Calculated properties

When the Au1 Pt1 (101) surface (P4/mmm, #123) (3.7 Å film) is calculated with DFT (PBEsol), the near-Fermi-level density of states (DOS, window half-width ≈ 0.2 eV) is 1.348 states/eV per atom.
We ran DFT (PBE) on the (11-20) surface of MgAu2TiGe2 (R3m) (4.3 Å film) and found that its ionization energy is 4.4 eV.